Simulation summary

[hybrid DFT (HSE06)] PtAu4 in I4/m, +0.75% biaxial strain in the (100) plane: cell volume per atom = 17 Å³ per atom